DFT results

When perovskite neodymium gallate is calculated with PBEsol, the static relative permittivity (at 0 K) is 20.6. We ran r2SCAN+rVV10 with PBEsol's Born charges and ε∞ on orthorhombic perovskite cadmium metastannate and found that its static relative permittivity (at 0 K) is 24.9. When magnesium oxide (MgO) (space group Fm-3m) is calculated with r2SCAN+rVV10 with PBEsol's Born charges and ε∞ (remark: r2SCAN+rVV10 misses the rise in permittivity seen in real (Be,Mg)O films), the static relative permittivity (at 0 K) is 9.5. When Ca4Ti3O10 (space group P21/c) is calculated with LDA (remark: the same calculation in r2SCAN+rVV10 missed its lab check; the Ruddlesden-Popper cell can't hold tilts that may lower it), the static relative permittivity (at 0 K) is 81.4. When Ca4Hf3O10 (space group P21/c) is calculated with LDA (remark: the Ruddlesden-Popper cell can't hold tilts that may lower it), the static relative permittivity (at 0 K) is 21.7. When Ruddlesden–Popper Sr3Ti2O7 (space group I4/mmm) is calculated with LDA (remark: the same calculation in r2SCAN+rVV10 missed its lab check), the static relative permittivity (at 0 K) is 89.7. We ran r2SCAN+rVV10 with PBEsol's Born charges and ε∞ on orthorhombic perovskite barium cerate (space group Pnma) and found that its static relative permittivity (at 0 K) is 27.2. We ran PBEsol on layered perovskite Ca3Ti2O7 (remark: the same calculation in r2SCAN+rVV10 missed its lab check; the cell is polar, so this may be a frozen ferroelectric's response) and found that its static relative permittivity (at 0 K) is 69.2. When orthorhombic calcium zirconate (space group Pnma) is calculated with PBEsol, the static relative permittivity (at 0 K) is 40.0. When orthorhombic lanthanum yttrium oxide is calculated with PBEsol (remark: a very soft mode makes the permittivity uncertain along one axis), the static relative permittivity (at 0 K) is 42.7. We ran r2SCAN+rVV10 with PBEsol's Born charges and ε∞ on rutile germanium dioxide (remark: this method missed its lab check) and found that its static relative permittivity (at 0 K) is 12.8. We ran r2SCAN+rVV10 with PBEsol's Born charges and ε∞ on orthorhombic sodium tantalate (space group Pnma) (remark: this method missed its lab check; the soft mode is very sensitive to the pseudopotentials) and found that its static relative permittivity (at 0 K) is 127.0. When orthorhombic praseodymium scandate is calculated with PBEsol, the static relative permittivity (at 0 K) is 25.3. When yttrium orthoaluminate perovskite is calculated with PBEsol, the static relative permittivity (at 0 K) is 17.0. When orthorhombic LaInO3 (space group Pnma) is calculated with r2SCAN+rVV10 with PBEsol's Born charges and ε∞, the static relative permittivity (at 0 K) is 24.5. We ran PBEsol on NaCl-type strontium oxide (remark: this method missed its lab check) and found that its static relative permittivity (at 0 K) is 19.7. When anatase-type SnO2 (space group I41/amd) is calculated with r2SCAN+rVV10 with PBEsol's Born charges and ε∞ (remark: this method missed its lab check), the static relative permittivity (at 0 K) is 9.2. When BeO (space group Fm-3m) is calculated with PBEsol (remark: this method missed its lab check; the rock-salt cell is probably only metastable; the soft mode is very sensitive to the pseudopotentials), the static relative permittivity (at 0 K) is 214.0. We ran LDA on Sr4Ti3O10 (space group Cmce) (remark: the same calculation in r2SCAN+rVV10 missed its lab check; functionals disagree over twofold along one direction; the soft mode is very sensitive to the pseudopotentials) and found that its static relative permittivity (at 0 K) is 148.0. We ran r2SCAN+rVV10 with PBEsol's Born charges and ε∞ on lead metastannate (PbSnO3) (space group R3c) (remark: not checked against measurements; the cell is polar, so this may be a frozen ferroelectric's response) and found that its static relative permittivity (at 0 K) is 65.9. We ran LDA on Sr2ZrO4 (space group P42/ncm) and found that its static relative permittivity (at 0 K) is 21.7. When orthorhombic perovskite terbium scandate is calculated with PBEsol, the static relative permittivity (at 0 K) is 26.0. We ran LDA on Ba2HfO4 (space group I4/mmm) and found that its static relative permittivity (at 0 K) is 33.5. When Ca2ZrO4 (space group Pbca) is calculated with PBEsol, the static relative permittivity (at 0 K) is 21.7. When anatase (titanium dioxide) is calculated with LDA (remark: the same calculation in r2SCAN+rVV10 missed its lab check), the static relative permittivity (at 0 K) is 44.6. We ran PBEsol on Ca2TiO4 (space group Pbca) (remark: the same calculation in r2SCAN+rVV10 missed its lab check) and found that its static relative permittivity (at 0 K) is 63.7. We ran r2SCAN+rVV10 with PBEsol's Born charges and ε∞ on Ca3Sn2O7 (space group Cmc21) (remark: not checked against measurements) and found that its static relative permittivity (at 0 K) is 13.6.